{"formula": "tetragonal Mg3B7O13S", "sg": "I-4c2", "xc": "r2SCAN meta-GGA", "dE_g/dP [meV/GPa]": 0.1, "calculated band-gap deformation potential dE_g/d ln V [eV]": -0.01, "calculated derivative of the smallest direct gap with respect to ln V [eV]": -0.28, "bulk modulus (K) [GPa]": 154}
{"formula": "C6H10Ag2I2N2S2", "sg": "P-1", "xc": "r2SCAN+rVV10", "dE_g/dP [meV/GPa]": -74.9, "calculated band-gap deformation potential dE_g/d ln V [eV]": 1.08, "calculated derivative of the smallest direct gap with respect to ln V [eV]": 0.82, "bulk modulus (K) [GPa]": 14.4}
{"formula": "orthorhombic Mg14NiAlO16", "sg": "Pmmm", "xc": "r2SCAN+U", "dE_g/dP [meV/GPa]": 32.2, "calculated band-gap deformation potential dE_g/d ln V [eV]": -5.41, "bulk modulus (K) [GPa]": 168}
{"formula": "Mg3SeS2", "sg": "Immm", "xc": "r2SCAN meta-GGA", "dE_g/dP [meV/GPa]": 29.2, "calculated band-gap deformation potential dE_g/d ln V [eV]": -2.18, "calculated derivative of the smallest direct gap with respect to ln V [eV]": -2.27, "bulk modulus (K) [GPa]": 74.5}
{"formula": "orthorhombic CuGa2AsSe2", "sg": "Cmc2_1", "xc": "r2SCAN meta-GGA", "dE_g/dP [meV/GPa]": 57.2, "calculated band-gap deformation potential dE_g/d ln V [eV]": -3.64, "calculated derivative of the smallest direct gap with respect to ln V [eV]": -2.31, "bulk modulus (K) [GPa]": 63.6}
{"formula": "BaCo3(CO3)4", "sg": "R3", "xc": "r2SCAN+U", "dE_g/dP [meV/GPa]": 11.9, "calculated band-gap deformation potential dE_g/d ln V [eV]": -1.00, "calculated derivative of the smallest direct gap with respect to ln V [eV]": -1.01, "log-log slope of magnetic moment versus volume": 0.02, "bulk modulus (K) [GPa]": 83.8}
{"formula": "Nd2Te3", "sg": "Pnma", "xc": "r2SCAN+rVV10", "remark": "4f levels left out", "dE_g/dP [meV/GPa]": -54.3, "calculated band-gap deformation potential dE_g/d ln V [eV]": 2.96, "calculated derivative of the smallest direct gap with respect to ln V [eV]": 2.96, "bulk modulus (K) [GPa]": 54.5}
{"formula": "orthorhombic BaCu2SiS4", "sg": "I222", "xc": "r2SCAN meta-GGA", "dE_g/dP [meV/GPa]": -94.2, "calculated band-gap deformation potential dE_g/d ln V [eV]": 3.13, "calculated derivative of the smallest direct gap with respect to ln V [eV]": 3.13, "bulk modulus (K) [GPa]": 33.2}